{"compound": "YPdAuAg", "space_group": "I-4m2, no. 119", "method": "rev-vdW-DF2", "remark": "doubtful: it includes the strain energy of another functional's geometry", "ΔEf [eV/atom]": -0.6}
{"compound": "Mg3Zn4Te7", "space_group": "R3m, no. 160", "method": "PET-OMat-S (machine-learned potential)", "ΔEf [eV/atom]": -0.6}
{"compound": "TiW2", "space_group": "Fd-3m", "method": "vdW-DF3-opt1", "remark": "doubtful: it includes the strain energy of another functional's geometry", "ΔEf [eV/atom]": 0.0}
{"compound": "ScSb3S6", "space_group": "R-3, no. 148", "method": "r2SCAN+SOC", "remark": "doubtful: it includes the strain energy of another functional's geometry", "ΔEf [eV/atom]": -0.7}